DFT results

LDA predicts that MoSiC2 (P63mc) (+2% biaxial strain in the (0001) plane, other dimensions held) (remark: doubtful) has a density of states within about 0.2 eV of the Fermi level of 0.349 states/eV per atom.